Formula	Space group	Case	Functional	Volume [Å³/atom]
PtAg	#187	+2.25% uniaxial strain along [0001]	PET-OMat-S (machine-learned potential)	16.6